compound; case; functional; shortest distance from the molecule's C to the surface's Ru [Å]; height of the precursor's Ru above the undisturbed layer's top heavy atom [Å]; net Bader charge of the adsorbed molecule [e]
clean Ru(0001); "bis(ethylcyclopentadienyl)ruthenium adsorbed on a full inhibitor layer of iodoethane (bound by EtI → C2H4* + I* + ½ H2; 2.5 per nm²), less one molecule per cell,, 1.57 nm² of surface per supercell"; r2SCAN+rVV10; 2.40; 2.0; -0.07